DFT results

According to r2SCAN ΔSCF on r2SCAN+rVV10 geometries, a surface O atom (bonded to Si, and to Mo of the adsorbate; 0.1 Å above the adsorbate-free surface's top heavy atom) beside reacted MoOCl4 (split into Cl3MoO (on O) and Cl (on Si)) on am-SiO₂ with a surface F concentration of 4.1 at./nm² (coverage 0.69 per nm²) (remark: its lab check passed, but had no case like this; one small patch, and a learned potential made the glass; the surface is metastable, as it has a lower form; other products may be lower) has a core-level O 1s binding energy (from the vacuum level of the adsorbate-free surface, calibrated to one measured line) of 538.02 eV, a core-level O 1s binding-energy shift (relative to the substrate's own line) of -0.78 eV, an initial-state part of the O 1s shift (relative to the substrate's own line) of 0.29 eV and a final-state (screening) part of the O 1s shift (relative to the substrate's own line) of -1.07 eV. According to r2SCAN ΔSCF on r2SCAN+rVV10 geometries, a surface O atom (bonded to Hf, and to Hf of the adsorbate; accepting an H bond from O; level with the adsorbate-free surface's top heavy atom) beside the adsorbed product of the step O-Hf(NMe2)3* + H2O → O-Hf(NMe2)2(OH)* + HNMe2 (earlier: Hf(NMe2)4 binds at O-H and loses NMe2 as HNMe2) on hydroxylated (1̄11) face of monoclinic-phase HfO₂ bearing 2.3 terminal and 2.3 bridging OH groups per square nanometer (coverage 0.76 per nm²) (remark: its lab check passed, but had no case like this; the product may have lower forms) has a core-level O 1s binding energy (from the vacuum level of the adsorbate-free surface, calibrated to one measured line) of 534.96 eV, a core-level O 1s binding-energy shift (relative to the substrate's own line) of -0.25 eV, an initial-state part of the O 1s shift (relative to the substrate's own line) of -0.35 eV and a final-state (screening) part of the O 1s shift (relative to the substrate's own line) of 0.10 eV. At the PBEsol ΔSCF on r2SCAN+rVV10 geometries level, an O atom (in C6H17HfN2O; bonded to H and Hf; accepting an H bond from O) of the adsorbed product of the step O-Hf(NEtMe)3* + H2O → O-Hf(NEtMe)2(OH)* + HNEtMe (earlier: Hf(NEtMe)4 binds at O-H and loses NEtMe as HNEtMe) on hydroxylated α-Al₂O₃(0001) (15.3 bridging OH/nm²) (coverage 0.73 per nm²) (remark: its lab check passed, but had no case like this; the product may have lower forms) shows a core-level O 1s binding energy (from the vacuum level of the adsorbate-free surface, calibrated to one measured line) of 535.19 eV and a core-level O 1s binding-energy shift (relative to the substrate's own line) of 0.85 eV. At the PBEsol ΔSCF on r2SCAN+rVV10 geometries level, an O atom (bonded to H and C) of gaseous acetic acid (AcOH) (isolated molecule) shows a core-level O 1s binding energy (from the vacuum level, calibrated to one measured line) of 540.14 eV and a core-level O 1s binding-energy shift (relative to O bonded to 2 H in gaseous H2O) of 0.24 eV. At the HSE06 ΔSCF on r2SCAN+rVV10 geometries level, an O atom (in CHO2; bonded to C, and to 2 Zn of the surface) of reacted HCOOH (split into CHO2 (on Zn) and H (on O)) on fluorinated wurtzite ZnO(10-10), with 11.9 F per nm² (coverage 0.75 per nm²) (remark: its lab check passed, but had no case like this; the surface is metastable, as it has a lower form; other products may be lower) shows a core-level O 1s binding energy (from the vacuum level of the adsorbate-free surface, calibrated to one measured line) of 538.90 eV and a core-level O 1s binding-energy shift (relative to the substrate's own line) of 1.66 eV. According to r2SCAN ΔSCF on r2SCAN+rVV10 geometries, an O atom (bonded to H and C, and to Ta of the surface) of intact adsorbed acetic acid on bare, distorted (100) surface of cubic TaN (coverage 0.65 per nm²) (remark: its lab check passed, but had no case like this; the thin slab distorts; the surface is metastable, as it has a lower form; the slab is probably too thin, so it may be 0.4 eV off; at best metastable, as a reacted form is lower) has a core-level O 1s binding energy (from the Fermi level, calibrated to one measured line) of 533.66 eV. According to RPBE ΔSCF on r2SCAN+rVV10 geometries, an O atom (bonded to C) of intact adsorbed CO on clean (0001) surface of ruthenium (coverage 0.99 per nm²) has a core-level O 1s binding energy (from the Fermi level, calibrated to one measured line) of 531.69 eV. At the r2SCAN ΔSCF level, an O atom (bonded to 1 Al at 1.87 Å, 2 Hf at 2.06 to 2.15 Å and 1 W at 2.59 Å; bonded to the added Al; 1.7 Å into the monoclinic HfO2(010) from the electrode's outer plane) at Al on W's site (in the electrode's outer plane) in a stack of (010)-oriented monoclinic HfO₂ between (110)-oriented tungsten electrodes with an additional 5.6 oxygen atoms per square nanometre (remark: atoms' shifts narrowly missed their lab check; one small model of the interface; the oxide's binding energies are probably too high) shows a core-level O 1s binding energy (from the Fermi level, calibrated to one measured line) of 530.80 eV. At the r2SCAN ΔSCF on r2SCAN+rVV10 geometries level, an O atom (in C4H10AlO; bonded to C and Al, and to Rh of the surface) of reacted AlMe2(OiPr) (split into C4H10AlO (on Rh) and CH3 (on Rh)) on clean (111) surface of rhodium (coverage 1.01 per nm²) (remark: its lab check passed, but had no case like this; other products may be lower) shows a core-level O 1s binding energy (from the Fermi level, calibrated to one measured line) of 530.93 eV. According to HSE06 ΔSCF on r2SCAN+rVV10 geometries, an O atom (in Cl2MoO2; bonded to Mo) of reacted MoO2Cl2 (turned into Cl3MoO2 (with Cl from the slab, on Si)) on Si(100)-(2×1), with one Cl on each dimer atom (coverage 0.85 per nm²) (remark: its lab check passed, but had no case like this; other products may be lower; less sure, as electrons probably drifted into a level that the hole pulls down) has a core-level O 1s binding energy (from the vacuum level of the adsorbate-free surface, calibrated to one measured line) of 537.03 eV. At the r2SCAN ΔSCF on r2SCAN+rVV10 geometries level, a surface O atom (bonded to Ga and In, and to Al of the adsorbate; 0.1 Å below the adsorbate-free surface's top heavy atom) beside intact adsorbed AlMe3 on bare a-InGaZnO₄ (coverage 0.86 per nm²) (remark: its lab check passed, but had no case like this; one small patch, and a learned potential made the glass; at best metastable, as a reacted form is lower) shows a core-level O 1s binding energy (from the vacuum level of the adsorbate-free surface, calibrated to one measured line) of 536.56 eV, a core-level O 1s binding-energy shift (relative to the substrate's own line) of 0.52 eV, an initial-state part of the O 1s shift (relative to the substrate's own line) of 0.07 eV and a final-state (screening) part of the O 1s shift (relative to the substrate's own line) of 0.45 eV. At the r2SCAN ΔSCF level, an O atom (bonded to 1 Si at 1.65 Å and 2 Hf at 2.04 to 2.15 Å; bonded to the added Si; 4.6 Å into the amorphous HfO2 from the electrode's outer plane) at Si on Hf's site (3.2 Å into the amorphous HfO2 from the electrode's outer plane) in a stack of Ti₃AlC(001)/a-HfO₂/Ti₃AlC(001) stack (remark: atoms' shifts narrowly missed their lab check; one small model of the interface; the stack's own moments are left out; the oxide's binding energies are probably too high) shows a core-level O 1s binding energy (from the Fermi level, calibrated to one measured line) of 532.60 eV.